Computed values

DFT (r2SCAN) predicts that LiHg2O2 (space group C2/m) has a crystal density of 8.48 g/cm^3, a signed distance to the hull of all other phases (positive above) of 36 meV atom⁻¹ and a cohesive energy of 2.50 eV per atom.